monoclinic Ra2P2S6 in C2/m, #12 (non-spin-polarized) was studied in r2SCAN+rVV10, where its ρ equals 4.68 g cm⁻³ and its cohesive energy (E_coh) equals 4.24 eV/atom.
Within r2SCAN, the (100) facet of tetragonal Si15C17 in P-42m, #111 (remark: may be polar) is found to have a γ_surf of 3.54 J/m².
monoclinic Ta7N9 in C2/m, #12 was studied in r2SCAN, where its E_f equals -1.25 eV/atom.
ZrInB in P-3m1 was studied in r2SCAN+rVV10, where its ρ equals 7.19 g cm⁻³, its ΔE vs. competing phases equals 120 meV per atom, its cohesive energy (E_coh) equals 5.59 eV/atom and its DOS at the Fermi level equals 0.63 per eV per atom.
The (001) facet of monoclinic La17GdCu6O36 in C2/m, #12 was studied in r2SCAN+U, where its γ_surf equals 1.11 J/m².
CuGa3V4O16 in P2/m was studied in r2SCAN+U, where its ρ equals 4.44 g cm⁻³ and its ΔE vs. competing phases equals 17 meV per atom.
Within r2SCAN, NaLiBe3O4 in C2/m is found to have a ρ of 2.48 g cm⁻³, a ΔE vs. competing phases of 114 meV per atom and a cohesive energy (E_coh) of 5.30 eV/atom.
The (201) facet of tetragonal HfGe7Se16 in P-4, #81 was studied in r2SCAN+rVV10 (remark: may be polar), where its γ_surf equals 0.54 J/m².
Sc4Co7Ge6 in Im-3m (elements: metals) was studied in r2SCAN, where its lowest antisite pair formation energy equals 1.90 eV.
Ba2MgCl6 in P-3 was studied in r2SCAN+rVV10, where its modulus of rigidity (G) equals 17 GPa and its Young's modulus equals 44 GPa.
orthorhombic stannous oxide in Pca2_1, #29 was studied in r2SCAN+rVV10, where its modulus of rigidity (G) equals 17 GPa and its Young's modulus equals 40 GPa.
Within an optimally tuned hybrid (PBE-based), chalcopyrite GaAlAs2 in I-42d is found to have a tuned fraction of short-range exact exchange of 28.7 % and a Wannier function spread (tuning orbital) of 3.03 Å².
PtTe3 in P-3m1 was studied in r2SCAN+rVV10, where its ΔE vs. competing phases equals 49 meV per atom and its DOS at the Fermi level equals 0.25 per eV per atom.
The (001) facet of tetragonal Ni2VPb in I4/mmm, #139 was studied in PET-MAD, on structures that it relaxed and DFT didn't (remark: on (001), nearest to Ni and Pb), where its dissociative adsorption barrier of gas-phase H2 (MLIP, on MLIP-relaxed structures) equals 1.41 eV and its ETS for H2 dissociation (relaxed and evaluated with an ML potential) equals 1.41 eV.
Within r2SCAN, Ra2OsO6 in P-3m1 is found to have an elongation ratio of the Wulff shape of 1, a degree of flatness of the equilibrium particle shape of 1.51, an area fraction of the dominant facet family in the Wulff shape of 44 %, an average surface energy of the equilibrium crystal shape of 0.51 J/m², a ΔEf (5 nm particle) of -1.993 eV/atom and a Wulff shape sphericity Ψ of 0.89.
rhombohedral Ni29Ir2O32 in R-3m, #166 was studied in r2SCAN+U, where its bulk modulus B equals 205 GPa.